Computed values

ordered Hf0.6Zr0.4S2 (space group C2/m) was studied in SevenNet-l3i5+D3(BJ) (machine-learned potential), where its heat of formation equals -1.7 eV/atom.
A Co_i^× center in CoIrSi4 (space group R-3m) (vs. pure elements, 24 atoms/cell) was studied in DFT (PBE) (remark: doubtful: it includes the strain energy of another functional's geometry), where its formation enthalpy equals 0.1 eV.
Within DFT-LDA, As substituting for Si (site 4 of 5) in Sn3Si5 (space group R3m) (under +1.6% of biaxial strain in the (0001) plane, 1 in 20) is found to have a substitution energy of 0.1 eV.
A 2D sheet of O1-CoO2 (1L) was studied in DFT-LDA, where its DOS within ~0.2 eV of EF equals 0.798 states/eV per atom, its near-EF spin polarization equals -67.97 % and its maximum local spin moment equals 0.768 Bohr magnetons.